[rev-vdW-DF2] bare molybdenum (110) substrate, band of the up-and-down vibration of H bonded to three Mo (mixed with the in-plane vibration of H bonded to three Mo; one mode per cell) at the reacting site before the step NMe2* + H* → HNMe2 (earlier: HNMe2 dissociates at a bond to H), supercell cross-section 1.1 nm² (remark: not checked against measurements): IR intensity per cell from the dynamic dipole normal to the surface = 0.7 km/mol
[r²SCAN+rVV10] fully H-covered Ge(111) surface (one terminal H per first-layer Ge), band of the symmetric N-C stretch of CH3 bonded to N (3 modes per cell) at the reacting site after the step Ge-H* + Hf(NMe2)4 → Ge-Hf(NMe2)3* + HNMe2, supercell cross-section 1.2 nm² (remark: not checked against measurements; the product may have lower forms): IR intensity per cell from the dynamic dipole normal to the surface = 9.9 km/mol
[r²SCAN+rVV10] otherwise H-covered Si(110), band of the Ge-Si stretch of SiH bonded to two Cl and Ge (one mode per cell) at the reacting site after the step SiHCl3(g) → SiHCl2* + Cl* (at two bonded surface atoms (bare Ge and bare Ge)), 1.3 nm² cell (remark: not checked against measurements; the product may have lower forms): IR intensity per cell from the dynamic dipole normal to the surface = 0.0 km/mol
[GGA-PBEsol] bare ruthenium (0001) substrate, band of the Zn-C stretch of CH2 bonded to C and Zn (one mode per cell) at the reacting site before the step ZnEt* → Zn* + Et* (earlier: ZnEt2 dissociates at its bond to Et), supercell cross-section 1.0 nm² (remark: not checked against measurements): IR intensity per cell from the dynamic dipole normal to the surface = 4.2 km/mol
[GGA-PBEsol] α-cristobalite SiO2(101) surface with 4.9 single silanol groups per nm², band of the Si-O stretch of OH bonded to Si (mixed with the bend of OH bonded to Si; motion of the slab's own bonds; the higher in wavenumber of 2 such; one mode per cell) at the reacting site before the step O-SiMe3* + SiH(NMe2)3 → O-SiH(NMe2)2* + SiMe3(NMe2) (earlier: SiMe3(NMe2) binds at O-H and loses NMe2 as HNMe2), supercell cross-section 1.6 nm² (remark: not checked against measurements): IR intensity per cell from the dynamic dipole normal to the surface = 0.0 km/mol
[rev-vdW-DF2] hydroxylated α-Al2O3(0001) surface with 15.3 bridging OH groups per nm², band of the O-H stretch of weakly hydrogen-bonded OH bonded to two Al and Mo (one mode per cell) at the reacting site before the step O-H* + (O)2MoF4* → (O)3MoF3* + HF (earlier: MoF6 binds at O-H and loses F as HF, then the grafted group loses F as HF to another O-H), supercell cross-section 1.4 nm² (remark: not checked against measurements): IR intensity per cell from the dynamic dipole normal to the surface = 1.3 km/mol
[rev-vdW-DF2] AlN(10-10) with 1 ML OH atop surface Al and 1 ML H atop surface N (one per site), band of the umbrella of CH3 bonded to N (6 modes per cell) at the reacting site after the step O-H* + Hf(NMe2)4 → O-Hf(NMe2)3* + HNMe2, supercell cross-section 0.9 nm² (remark: not checked against measurements; the product may have lower forms): IR intensity per cell from the dynamic dipole normal to the surface = 1.0 km/mol
[r²SCAN+rVV10] β-Si3N4(0001) with 6.0 NH2 and 6.0 NH per nm², band of the Hf-N stretch of NH2 bonded to Hf (mixed with the rock of CH3 bonded to N; 2 modes per cell) at the reacting site before the step N-Hf(NH2)(NMe2)2* + NH3 → N-Hf(NH2)2(NMe2)* + HNMe2 (earlier: Hf(NMe2)4 binds at N-H and loses NMe2 as HNMe2, then NH3 replaces the grafted group's NMe2 with NH2, releasing HNMe2), 1.5 nm² cell (remark: not checked against measurements; less sure, as it couples to atoms that were held): IR intensity per cell from the dynamic dipole normal to the surface = 22 km/mol
[r²SCAN+rVV10] a-InGaZnO4 terminated by OH at an areal density of 6.9 nm⁻², band of the bend of OH bonded to Ga (the higher in wavenumber of 2 such; one mode per cell) at the reacting site before the step O-GaMe2* + H2O → O-GaMe(OH)* + CH4 (earlier: GaMe3 binds at O-H and loses Me as CH4), supercell cross-section 1.2 nm² (remark: not checked against measurements; one small patch, and a learned potential made the glass): IR intensity per cell from the dynamic dipole normal to the surface = 17 km/mol
[rev-vdW-DF2] a-HfO2 terminated by OH at an areal density of 6.7 nm⁻², band of the Hf-Cl stretch of Cl bonded to Hf (mixed with the antisymmetric Hf-O stretch of OH bonded to two Hf; Hf-O stretch of OH bonded to two Hf; 2 modes per cell) at the reacting site before the step O-H* + O-HfCl3* → (O)2HfCl2* + HCl (earlier: HfCl4 binds at O-H and loses Cl as HCl), supercell cross-section 1.2 nm² (remark: not checked against measurements; one small patch, and a learned potential made the glass; less sure, as it couples to atoms that were held): IR intensity per cell from the dynamic dipole normal to the surface = 11 km/mol
[r²SCAN+rVV10] 4H-SiC(0001) surface with each topmost Si atom terminated by one OH group, band of the Si-O stretch of OH bonded to Si (mixed with the rock of CH3 bonded to Si; 2 modes per cell) at the reacting site after the step O-H* + SiMe3(NMe2) → O-SiMe3* + HNMe2, supercell cross-section 1.0 nm² (remark: not checked against measurements; an idealized termination; the product may have lower forms): IR intensity per cell from the dynamic dipole normal to the surface = 79 km/mol
[GGA-PBEsol] clean Si0.75Ge0.25(001) (2 × 1), band of the wag of AsH2 bonded to Si (one mode per cell) at the reacting site after the step AsH3(g) → AsH2* + H* (at the two atoms of one dimer (bare Si and bare Si)), supercell cross-section 2.4 nm² (remark: not checked against measurements; the product may have lower forms; rough, from few k-points): sum of the two in-plane components of the infrared intensity per cell = 43 km/mol
[r²SCAN+rVV10] bare iridium (111) substrate, band of the torsion of CH3 bonded to N (mixed with the skeletal bend at Ir bonded to 9 Ir and N; skeletal bend at N bonded to two C and two Ir; one mode per cell) at the reacting site after the step SiMe3* → SiMe2* + Me* (earlier: SiMe3(NMe2) dissociates at its bond to NMe2), supercell cross-section 1.0 nm² (remark: not checked against measurements; the product may have lower forms): IR intensity per cell from the dynamic dipole normal to the surface = 0.0 km/mol
[r²SCAN+rVV10] clean Si0.5Ge0.5(001) (2 × 1), band of the Si-H stretch of SiH bonded to two Ge and Si (one mode per cell) at the reacting site after the step BH3(g) → BH2* + H* (at the two atoms of one dimer (bare Si and bare Si)), supercell cross-section 2.5 nm² (remark: not checked against measurements; the product may have lower forms): IR intensity per cell from the dynamic dipole normal to the surface = 7.7 km/mol
[r²SCAN+rVV10] clean Si0.25Ge0.75(001) (2 × 1), band of the Si-H stretch of SiH bonded to two Cl and Si (one mode per cell) at the reacting site after the step SiH2Cl2(g) → SiHCl2* + H* (at the two atoms of one dimer (bare Si and bare Si)), supercell cross-section 2.5 nm² (remark: not checked against measurements; the product may have lower forms): IR intensity per cell from the dynamic dipole normal to the surface = 0.9 km/mol
[GGA-PBEsol] clean AlAs(110) surface, band of the skeletal bend at C bonded to As and three C (mixed with the rock of CH3 bonded to C; the lower in wavenumber of 2 such; 2 modes per cell) at the reacting site after the step AsH2C(CH3)3(g) → AsHC(CH3)3* + H* (at two bonded surface atoms (bare Al and bare As)), supercell cross-section 1.4 nm² (remark: not checked against measurements; the product may have lower forms; rough, from few k-points): sum of the two in-plane components of the infrared intensity per cell = 4.8 km/mol
[r²SCAN+rVV10] bare copper (111) substrate, band of the S-C stretch of CH2 bonded to C and S (one mode per cell) at the reacting site after the step EtSH → SEt* + H* (EtSH dissociates at a bond to H), supercell cross-section 0.9 nm² (remark: not checked against measurements; the product may have lower forms): IR intensity per cell from the dynamic dipole normal to the surface = 0.7 km/mol